Computed values

compound; method; remark; result
C2/m Nb6C5(021) on Pm-3m PbTiO3(100); r2SCAN+rVV10; -; "shortest distance across 2.03 Å; interface dipole -0.34 eV"
VPt2/Ge(001); r2SCAN with HSE06 band edges; this method failed its lab check; "electron barrier 0.74 eV; hole barrier -0.08 eV"
half-Heusler YPtSb(110) on orthorhombic Sb2S3(100); r2SCAN+rVV10; -; "work of separation 1.06 J/m²; shortest distance across 2.38 Å; interface dipole -0.78 eV"
antiperovskite Na3OCl(100) on kesterite Cu2ZnGeTe4(001); r2SCAN+rVV10; -; "work of separation 1.09 J/m²; shortest distance across 1.81 Å; interface dipole -1.93 eV"
rhombohedral Sb2Te2Se(0001) on tetragonal HfO2(101); r2SCAN+rVV10; -; "work of separation 0.33 J/m²; shortest distance across 3.20 Å; interface dipole -0.22 eV"
a-Y0.6Al0.4O1.5 gate dielectric on 4H-SiC; r2SCAN with hybrid band edges; a learned potential made the glass; hole barrier 2.309 eV
A15 Nb3Te(100)/tetragonal Ca4Sb2O(001); r2SCAN+rVV10 with HSE06 band edges; this method failed a lab check: a barrier's change between two metals on one substrate; "electron barrier 0.45 eV; hole barrier 0.92 eV"
c-BN(100) on cubic CoAl2O4(100); r2SCAN+rVV10; -; "work of separation 4.27 J/m²; shortest distance across 1.43 Å; interface dipole 2.40 eV"